First-principles data

With LC-ωPBE-D3(BJ)/SMD//B3LYP-D4 with no outer waters and a literature proton hydration energy, we obtain for the formation of [SnCl3(OH)(H2O)2] and H2O from [SnCl2(OH)2(H2O)2], Cl⁻ and H⁺ in aqueous solution (remark: not checked against measurements, and ωB97M-V/SMD's mean absolute error on binding constants is 8.1 log units) a log10 of the equilibrium constant at 25 °C of 11.2.

Calculations on the reaction [Ge(OH)6]²⁻ + H3PO4 ⇌ [Ge(HPO4)(OH)4]²⁻ + 2 H2O in aqueous solution (ligand, in any protonation state: phosphate) with ωB97M-V/SMD//B3LYP-D4 with no outer waters (remark: not checked against measurements, and ωB97M-V/SMD's mean absolute error on binding constants is 8.1 log units) yield a log10 of the equilibrium constant at 25 °C of 23.2 and a standard Gibbs energy of reaction at 25 °C of -132.3 kJ/mol.